DFT results

Q: What does r2SCAN meta-GGA give for Cd3 Pd1 [Fmmm]?
A: The mean atomic volume is 19 Å3/atom.

Task: estimate the MACE-MPA-0 (machine-learned potential) result for P2 Sc3 Se1 [Immm].
Answer: modulus of rigidity (Hill average) 66.31 GPa, E_VRH 158.9 GPa, Voigt-Reuss-Hill Poisson ratio ν_VRH 0.198, longitudinal wave speed cL in a polycrystal 6.664 km/s, S-wave velocity of the polycrystalline material 4.087 km/s and Debye temperature from elastic constants 501.4 K

Q: What does PET-OMat-S (machine-learned potential) give for Co2 Ge1 Ni1 Si1 [P6̄m2]?
A: The C44 is 78.25 GPa, the Voigt-Reuss-Hill Poisson ratio ν_VRH is 0.337, the longitudinal wave speed cL in a polycrystal is 6.031 km/s, the S-wave velocity of the polycrystalline material is 2.988 km/s and the Debye temperature from elastic constants is 431.5 K.

Task: estimate the DFT (PBEsol) result for O3 W2 [R3̄c].
Answer: density of states within about 0.4 eV of the Fermi energy 0.117 states/eV per atom and ω_max(Γ) of the simulation cell 725.5 cm-1